Computed values

NbWS3Te (space group P3m1) | TPSS (remark: doubtful: it includes the strain energy of another functional's geometry) | ΔE_f -0.7 eV atom⁻¹
Mg6AuAg (space group P4/mmm) | EAM (force field) | minimum optical phonon frequency ω_min at the Γ point (imaginary modes negative) 67.77 1/cm
Ga2AlAs3 (space group P3m1), in the Ga2AlP3 lattice | DFT (LDA) (remark: without LO-TO splitting) | highest Γ-point phonon frequency 423 1/cm
Ba2FeNbO6 (space group P4/mmm) | DFT-PBE | ΔE_f -2.5 eV atom⁻¹
Sb4SeTe5 (space group P1) | PET-OMat-S+D3(BJ) (machine-learned potential) | minimum optical phonon frequency ω_min at the Γ point (imaginary modes negative) 40.26 1/cm
WTiMo2Te8 (space group Pmm2), +0.75% uniaxial strain along [100] | rev-vdW-DF2 | lattice constant a 3.596 angstrom | length of lattice vector b 13.77 angstrom | c-axis length 6.207 angstrom | volumetric mass density 7.803 g/cc | mean nearest-neighbor separation 2.741 angstrom | shortest Ti–neighbor distance in the first coordination shell 2.748 angstrom
NbSi4C5 (space group I-4m2), under uniaxial strain of -0.5% in the [001] direction | GFN1-xTB (tight binding) | V/N 12 Å³/atom
SbFeSe3 (space group R3), under uniaxial strain of +0.8% in the [11-20] direction | SevenNet-0 (machine-learned potential) | V/N 21 Å³/atom
Ba2SnTiO6 (space group Fm-3m), (001) plane strained biaxially by +2% | DFT-PBE | strain-induced change in total energy 8.929 meV per atom | average in-plane stress (σ_xx + σ_yy)/2 (tensile > 0) 5.233 GPa
Sc2YN3 (space group C2/m) | PET-MAD-S 1.6 (machine-learned potential) (remark: without LO-TO splitting) | highest Γ-point phonon frequency 654 1/cm
La2YLuO6 (space group P3m1), under uniaxial strain of +1.5% in the [11-20] direction | DFT-PBE | average strain perpendicular to the loading direction -0.647 %
Ta3Re7 (space group P3m1) | DFT-PBEsol | density of states within about 0.2 eV of the Fermi energy 0.930 states/eV per atom
GeSi2O6 (space group C2), (001) plane strained biaxially by -2.4% | DFT-PBEsol | V/N 13 Å³/atom
AuIn2Sb2 (space group Aea2) | MACE-MPA-0 (machine-learned potential) | minimum optical phonon frequency ω_min at the Γ point (imaginary modes negative) 26.11 1/cm
KLaBiTaO6 (space group P4mm) | MACE-MPA-0 (machine-learned potential) | minimum optical phonon frequency ω_min at the Γ point (imaginary modes negative) -69.47 1/cm
BaCaPd4Sb4 (space group I4/mmm) | vdW-DF-C09 (remark: doubtful: it includes the strain energy of another functional's geometry) | ΔE_f -0.6 eV atom⁻¹